DFT results

- Pb3CdS4 (Imm2), (100) surface, 8.1 Å film: SG4 ionization energy 4.74 eV
- Ba4GeBr4 (C2/m), (110) surface, 13.5 Å film: GAM ionization energy 2.92 eV
- Ba₄AsBr₅ (100) (Immm), 4.9 Å film: LDA ionization energy 3.76 eV
- BaMg2As2 (I4/mmm), (100) surface, 4.3 Å film: HISS+SOC ionization energy 4.23 eV